Computed values

Calculations on MnB (Cmcm, #63) ((010) biaxial strain, ε = +0.8%) with HISS yield a computed band gap of 0.00 eV. Experimentally, unstrained MnB (Pnma) has a band gap of 0 eV (a metal, no gap).
With rev-vdW-DF2, we obtain for Ba₅Al₆ (P6̄m2, #187) a computed band gap of 0.00 eV.
Calculations on W₂MoCo₂Ni₇ (C2/m, #12) (under biaxial strain of -4.5% in the (010) plane, other dimensions fixed) with HSE yield a computed band gap of 0.00 eV.
Calculations on BaAs2O6 (C2/c) (+1.5% uniaxial strain along [001]) with DD-r2SCANH yield a computed band gap of 6.48 eV.
Calculations on Li5SbO5 (C2/m) with SCAN yield a computed band gap of 3.89 eV.
Calculations on YPt₂B₂C (I4/mmm, #139) (+2% uniaxial strain parallel to [001]) with HISS+SOC yield a computed band gap of 0.00 eV. When unstrained YPt2B2C (LuNi2B2C type, I4/mmm) is measured, the band gap is 0 eV (a metal, no gap).
Calculations on CuMnO₂ (P1̄, #2) (+1% uniaxial strain parallel to [100]) with HSE yield a computed band gap of 2.00 eV.
Calculations on Ag10AlCd (C2/m) (-2.25% biaxial strain in the (010) plane) with DFT-LDA yield a computed band gap of 0.00 eV.